Computed values

With GGA-PBEsol, we obtain for aluminum substituting for lead in C15 Au₂Pb (on 1 of 8 sublattice sites) a calculated occupied-unoccupied gap of 0.000 eV.

Calculations on a neutral gallium-on-antimony antisite (next to 2 Al and 2 Ga) in InGa₂AlSb₄ (Pmm2) (biaxially strained by -1.6% in the (001) plane (tetragonal {001}), cell of 32 atoms) with GGA-PBEsol yield a calculated occupied-unoccupied gap of 0.000 eV.

With HSE03, we obtain for neutral interstitial tin in ordered Sn₀.₂₅Ge₀.₇₅ (Pmn2₁) (32 atoms per supercell) a calculated occupied-unoccupied gap of 0.000 eV.

Calculations on a neutral selenium vacancy defect (site 1 of 3) in Ta₂Se₅ (Pbam) (28 atoms per supercell) with HSE (remark: doubtful: the moment doesn't fit the electron count, so bands are partly filled on this k-mesh) yield a calculated occupied-unoccupied gap of 0.000 eV, a cell spin magnetic moment of 1 μB and a max. atomic spin moment m_s of 0.166 μB.

Calculations on Sb₂S₃ (R3̄m) (with +1.5% equibiaxial strain applied parallel to (0001)) with PBE+D3(BJ) yield a calculated occupied-unoccupied gap of 0.155 eV.

Calculations on Pb₂SnSe₃ (P2/m) with DFT-LDA yield a calculated occupied-unoccupied gap of 0.000 eV.

With rev-vdW-DF2, we obtain for the neutral vacancy in C (Fmmm) (24 atoms per supercell) (remark: doubtful: the moment doesn't fit the electron count, so bands are partly filled on this k-mesh) a calculated occupied-unoccupied gap of 0.000 eV.

With GGA-PBEsol, we obtain for a neutral phosphorus vacancy defect (next to 3 B and 1 Ga) in GaBP₂ (R3m) (+1% biaxial strain in the (0001) plane (cubic {111}), 28-atom supercell) a calculated occupied-unoccupied gap of 0.000 eV.

With HSE, we obtain for neutral interstitial phosphorus in GaAl₅P₆ (C222) (24 atoms per supercell) a calculated occupied-unoccupied gap of 0.000 eV.

With GGA-PBEsol, we obtain for a neutral arsenic-on-indium antisite (site 3 of 3) in ordered In₀.₇₅Ga₀.₂₅As (P1) (32 atoms per supercell) a calculated occupied-unoccupied gap of 0.000 eV.

With DFT-LDA, we obtain for carbon substituting for tin (site 5 of 5) in ordered Sn₀.₆₂₅Si₀.₃₇₅ (Cm) (10% C doping) a calculated occupied-unoccupied gap of 0.000 eV.

With GGA-PBE, we obtain for zirconium substituting for scandium (site 2 of 2) in YSc₄N₅ (Immm) (on 1 of 12 sublattice sites) a calculated occupied-unoccupied gap of 0.000 eV.